{"formula": "Ga-Zn-O in the amorphous phase (Ga:Zn at. ratio 5:1)", "case": "O atom (bonded to 3 Ga; 3.85 Å from the defect) at interstitial H (charge -1; as a hydroxyl; nearest metals Ga at 2.3 Å, Ga at 2.6 Å, Ga at 2.7 Å, Zn at 3.0 Å and Ga at 3.2 Å)", "xc": "HSE06 on r²SCAN geometries", "remark": "such values missed their lab check; a learned potential made the glass; metals trap two of the electrons; includes a lasting rearrangement of the glass", "nuclear quadrupole coupling constant C_Q of ¹⁷O [MHz]": 5.42}